Task: estimate the r2SCAN+rVV10 result for the band of the Si-O stretch of OH bonded to Si (mixed with the bend of OH bonded to Si; motion of the slab's own bonds; the lower in wavenumber of 2 such; one mode per cell) at the reacting site after the step O-SiMe3* + BCl3 → O-BCl2* + SiMe3Cl (earlier: SiMe3(NMe2) binds at O-H and loses NMe2 as HNMe2) on Q³ α-cristobalite SiO₂(101) surface (4.9 SiOH nm⁻²) (simulation cell of 1.6 nm²) (remark: not checked against measurements; the product may have lower forms).
Answer: out-of-plane IR intensity per cell 13 km/mol